VNb2TaN4 [P3m1] by r2SCAN => lattice constant a 2.905 Å, lattice constant c 11.27 Å, density 9.545 g/cm³, mean distance to the nearest neighbour 2.177 Å
Pd3CuIn2 [P4/mmm] by r2SCAN => density of states within about 0.2 eV of the Fermi level 0.364 states/eV per atom, Drude plasma energy (mean over directions) 6.818 eV, Drude plasma energy (in the basal plane) 7.133 eV, Drude plasma energy (along c) 6.141 eV, resistivity times mean free path, ρλ (mean over directions) 9.683 10⁻¹⁶ Ω m², resistivity times mean free path, ρλ (in the basal plane) 9.168 10⁻¹⁶ Ω m²
AlIn3NP3 [Cm] by r2SCAN => volume 21.2 Å³/atom
V3N [P6322], keeping the Co3N lattice by optB88-vdW => density of states within about 0.2 eV of the Fermi level 0.982 states/eV per atom